crystal	space group	case	theory	remark	result
SiC	F-43m, #216	helium interstitial at the Si-core Lomer edge dislocation, Burgers vector 1/2⟨110⟩, line along ⟨110⟩, glide plane (001), core structure: 5/7 ring, one defect per 12.3 Å of line	DFT-r2SCAN	this method missed its lab check in Si; the crystal between the cell's cores is strongly sheared	binding energy to the dislocation (positive = attractive) at a Fermi level 0.34 eV above the VBM 1.51 eV; binding energy to the dislocation (positive = attractive) at a Fermi level 1.66 eV above the VBM 1.51 eV
GaAs	F-43m, #216	Zn_Ga at the Ga core of the Lomer edge dislocation, Burgers vector 1/2⟨110⟩, line along ⟨110⟩, glide plane (001), core structure: 5/7 ring, one defect per 16.0 Å of line	DFT-r2SCAN	this method missed its lab check in Si; may be much too strong, as the cell's other dislocations add to the shear; the clean dislocation would itself be charged; includes the potential of a charged line, which depends on the cell; the crystal between the cell's cores is strongly sheared	defect–dislocation binding energy for q = -1, positive for attraction 0.07 eV